Computed values

Gd2BiO2(101) (I4/mmm)/BaPdS2(010) (Cmcm)
functional: r2SCAN+rVV10
remark: this method failed a lab check: work of separation
work of separation: 1.31 J/m²

Ibam SiSe2(010) on R-3m RbSmO2(0001)
functional: r2SCAN+rVV10
work of separation: 0.18 J/m²
shortest distance across: 3.67 Å
interface dipole: 1.99 eV

antimony(0001)/WC-terminated ditungsten carbide (110) (ζ-Fe2N type)
functional: r2SCAN+rVV10
work of separation: 1.46 J/m²
contact angle: 0 degrees
spacing: 2.23 Å

Fm-3m ThO2(110) on I4mm BaSrTi2O6(100) [perovskite (110)]
functional: r2SCAN+rVV10
work of separation: 1.22 J/m²
shortest distance across: 2.38 Å
interface dipole: -1.29 eV

Ba4Sb2O(101) (I4/mmm)/SrMg2Sb2(0001) (P-3m1)
functional: r2SCAN+rVV10
work of separation: 0.72 J/m²
shortest distance across: 1.90 Å
interface dipole: -1.70 eV

V3Ge(100) (Pm-3n)/TmMg(100) (Pm-3m)
functional: r2SCAN+rVV10
work of separation: 2.96 J/m²
shortest distance across: 2.72 Å
contact potential: 1.10 eV

Pmmn Cu3Ge(001) on Fm-3m LaS(100)
functional: r2SCAN+rVV10
work of separation: 1.81 J/m²
shortest distance across: 2.57 Å
contact potential: 2.67 eV

nickel(001)/bismuth oxychloride (001) (matlockite type)
functional: r2SCAN+rVV10
remark: this method failed a lab check: a work of adhesion's change between two substrates
work of separation: 0.66 J/m²
work of adhesion (at most twice the metal's surface energy): 0.66 J/m²
contact angle: 141 degrees

diplatinum silicide (101) (I4/mmm)/gadolinium oxide (110) (Ia-3)
functional: r2SCAN+rVV10
remark: this method failed a lab check: work of separation
work of separation: 1.30 J/m²

I4/mmm Ba2ZrS4(001) on P63/mmc YCuO2(10-10)
functional: r2SCAN+rVV10
work of separation: 0.59 J/m²
shortest distance across: 2.68 Å
interface dipole: -0.65 eV

alumina(0001) (R-3c)/AlInP2(100) (P-4m2) [zincblende (110)]
functional: r2SCAN+rVV10
work of separation: 1.25 J/m²
shortest distance across: 1.70 Å
interface dipole: -1.31 eV

Au(111) on B2O3(01−11) (trigonal boria structure)
functional: r2SCAN+rVV10
remark: this method failed a lab check: a work of adhesion's change between two substrates
work of separation: 0.34 J/m²
work of adhesion (at most twice the metal's surface energy): 0.34 J/m²
contact angle: 136 degrees

hafnium monosilicide (001) (Pnma)/cadmium sulfide (11-20) (P63mc)
functional: r2SCAN+rVV10
remark: this method failed a lab check: work of separation
work of separation: 1.28 J/m²

RbTbS2(10-14) (R-3m)/niobium pentoxide (100) (C2/c)
functional: r2SCAN+rVV10
work of separation: 0.70 J/m²
shortest distance across: 2.36 Å
interface dipole: -0.98 eV

strontium selenide (100) (Fm-3m)/tellurium(10-10) (P3121)
functional: r2SCAN+rVV10
work of separation: 0.38 J/m²
shortest distance across: 3.14 Å
interface dipole: -0.58 eV

Sc3InN(110) (Pm-3m)/YCu5(0001) (P6/mmm)
functional: r2SCAN+rVV10
work of separation: 2.75 J/m²
shortest distance across: 2.23 Å
contact potential: -1.68 eV

SrMg2As2(0001) (P-3m1)/molybdenum disulfide (0001) (R3m)
functional: r2SCAN+rVV10
work of separation: 0.50 J/m²
shortest distance across: 2.74 Å
interface dipole: -1.08 eV

P63/mmc Ti(10-10) on P21/c ZrO2(110)
functional: r2SCAN+rVV10
remark: this method failed a lab check: work of separation
work of separation: 2.77 J/m²

cesium peroxide (010) (Immm)/barium aluminate (0001) (P6322)
functional: r2SCAN+rVV10
work of separation: 1.30 J/m²
shortest distance across: 1.79 Å
interface dipole: -1.24 eV

TiNb3O6(10-11) (R-3)/InGaSb2(100) (P-4m2) [zincblende (110)]
functional: r2SCAN+rVV10
work of separation: 0.85 J/m²
shortest distance across: 2.15 Å
interface dipole: -0.05 eV

SiGe(110) (F-43m)/indium arsenide (110) (F-43m)
functional: r2SCAN+rVV10
work of separation: 1.29 J/m²
shortest distance across: 2.36 Å

arsenic triselenide (010) (P21/c)/silver aluminum selenide (101) (I-42d)
functional: r2SCAN+rVV10
work of separation: 0.29 J/m²
shortest distance across: 2.67 Å
interface dipole: -0.51 eV

vanadium diboride (10-12) (P6/mmm)/copper indium telluride (110) (I-42d)
functional: r2SCAN+rVV10
remark: this method failed a lab check: work of separation
work of separation: 2.16 J/m²

iron platinum (100) (P4/mmm)/V3Ge(110) (Pm-3n)
functional: r2SCAN+rVV10
work of separation: 6.09 J/m²
shortest distance across: 2.40 Å
contact potential: 0.80 eV

HfRu(110) (Pm-3m)/yttrium borate (100) (Cmcm)
functional: r2SCAN+rVV10
remark: this method failed a lab check: work of separation
work of separation: 1.73 J/m²

I4/mcm FeSn2(110) on P42/mnm RuO2(101)
functional: r2SCAN+rVV10
work of separation: 1.96 J/m²
shortest distance across: 1.86 Å
contact potential: -0.86 eV

titanium(10-10) (P63/mmc)/Ba3W2O9(11-20) (R-3c)
functional: r2SCAN+rVV10
remark: this method failed a lab check: work of separation
work of separation: 1.78 J/m²

Fm-3m Na2O(111) on Pnnm InS(010)
functional: r2SCAN+rVV10
work of separation: 0.36 J/m²
shortest distance across: 2.94 Å
interface dipole: -1.99 eV

Ti3InN(100) (Pm-3m)/silver aluminate (10-10) (P63/mmc)
functional: r2SCAN+rVV10
remark: this method failed a lab check: work of separation
work of separation: 2.22 J/m²

Pbcn W2C(101) on R-3m NaTmS2(0001)
functional: r2SCAN+rVV10
remark: this method failed a lab check: work of separation
work of separation: 1.17 J/m²

Sr(111) on ThO2(111) (fluorite structure)
functional: r2SCAN+rVV10
remark: this method failed a lab check: a work of adhesion's change between two substrates
work of separation: 0.59 J/m²
work of adhesion (at most twice the metal's surface energy): 0.59 J/m²

cadmium selenide (110) (F-43m)/Ga2AsP(112) (P-4m2) [zincblende (110)]
functional: r2SCAN+rVV10
work of separation: 0.58 J/m²
shortest distance across: 2.28 Å
interface dipole: -0.04 eV